{"formula": "α-cristobalite SiO₂(101) surface with 4.9 single silanol groups per nm²", "case": "C atom (in C8H23OSb2Si2; bonded to 2 H, O and C) of the adsorbed product of the step O-Sb(OEt)2* + Sb(SiMe3)3 → O-Sb(OEt)(Sb(SiMe3)2)* + SiMe3(OEt) (earlier: Sb(OEt)3 binds at O-H and loses OEt as EtOH), coverage 0.61 per nm²", "xc": "HSE06 ΔSCF on r2SCAN+rVV10 geometries", "remark": "not checked against measurements; the product may have lower forms; less sure, as electrons probably drifted into a level that the hole pulls down", "core-level C 1s binding-energy shift (relative to C bonded to 2 H, O and C in gaseous Sb(OEt)3) [eV]": 0.05}
{"formula": "aminated monoclinic HfO2(001), with 3.8 bridging NH2 and 3.8 bridging OH per nm²", "case": "C atom (in C4F5; bonded to 2 C, and to O of the surface) of reacted hexafluorobutadiene (split into C4F5 (on O) and F (on Hf)), coverage 0.95 per nm²", "xc": "HSE06 ΔSCF on r2SCAN+rVV10 geometries", "remark": "not checked against measurements; the surface is metastable, as it has a lower form; other products may be lower", "core-level C 1s binding-energy shift (relative to C bonded to 2 C and F in gaseous C4F6) [eV]": -3.09}